Crystal, Space group, Functional, Remark, Phonon frequency ω of the strongest Raman-active mode with ω > 50 cm⁻¹ [cm^-1]
magnesium hafnium fluoride (MgHfF6), R-3, r²SCAN, with a line 88% as strong at 108 cm⁻¹, 269